DFT results

compound	functional	remark	static k value
melt-quenched amorphous Ti₀.₆₅Ba₀.₃₅O₁.₆₅	r2SCAN meta-GGA	a learned potential made the glass	19.7
melt-quenched amorphous Si₀.₈₁Al₀.₁₃B₀.₀₆Ox	r2SCAN meta-GGA	a learned potential made the glass	4.01
melt-quenched amorphous Sn₀.₄₉In₀.₃₇Si₀.₁₄O₁.₈₁	r2SCAN meta-GGA	a learned potential made the glass	15.0
amorphous Al59Si22Zr19 oxynitride with 50% N	r2SCAN meta-GGA	a learned potential made the glass	13.0